formula & system & method & remark & result \\
\hline
subsurface interstitial B under the stepped Rh(211) surface & 1.4 B atoms/nm², most stable site 2.15 to 4.3 Å deep & r2SCAN+rVV10 on rescaled rev-vdW-DF2 geometries & the same calculation in rev-vdW-DF2 missed its lab check on pure metals; the slab may have a lower magnetic state & absorption energy (B taken from gaseous BH3 minus 3/2 H2, negative if exothermic) -1.19 eV; energy relative to B on the surface 1.04 eV \\
subsurface O_i beneath Si/Ti-terminated TiSi(210) & axes b < c < a, 1.0 O atoms/nm², most stable site 2.15 to 4.3 Å deep & r2SCAN+rVV10 on rescaled rev-vdW-DF2 geometries & the same calculation in rev-vdW-DF2 missed its lab check on pure metals & absorption energy (O taken from gaseous H2O minus H2, negative if exothermic) 0.71 eV; energy relative to O on the surface 2.39 eV \\
atomic carbon incorporated interstitially just below the Si-terminated (021) facet of ZrSi$_2$ & axes c < a < b, 1.6 C atoms/nm², most stable site 2.58–5.16 Å below the surface & RPBE on rescaled rev-vdW-DF2 geometries & the same calculation in rev-vdW-DF2 missed its lab check on pure metals & absorption energy (C taken from gaseous CH4 minus 2 H2, negative if exothermic) 3.86 eV; energy relative to C on the surface 2.06 eV \\
subsurface interstitial H under the TiN(100) surface & 1.4 H atoms/nm², most stable site up to 2.15 Å deep & r2SCAN+rVV10 on rescaled rev-vdW-DF2 geometries & the same calculation in rev-vdW-DF2 missed its lab check on pure metals & absorption energy (H taken from gaseous ½ H2, negative if exothermic) 2.14 eV \\
atomic hydrogen incorporated interstitially just below the (110)-oriented Mo surface & most stable subsurface site at depths of 2.15 to 4.3 Å, 1.8 H per nm² & RPBE on rescaled rev-vdW-DF2 geometries & - & absorption energy (H taken from gaseous ½ H2, negative if exothermic) 0.73 eV \\
B in a subsurface interstitial site of stepped Ir(211) & most stable subsurface site at depths of 2.15 to 4.3 Å, 1.4 B per nm² & r2SCAN+rVV10 on rescaled rev-vdW-DF2 geometries & the same calculation in rev-vdW-DF2 missed its lab check on pure metals & absorption energy (B taken from gaseous BH3 minus 3/2 H2, negative if exothermic) -0.19 eV; energy relative to B on the surface 2.09 eV \\